Simulation summary

BiNb3Te3 [P63/m]
functional: r²SCAN+rVV10
Fermi-level density of states: 0.36 per eV per atom

Sr₅LaTe₆ [C2/m]
functional: r²SCAN+rVV10
Fermi-level density of states: 0.25 per eV per atom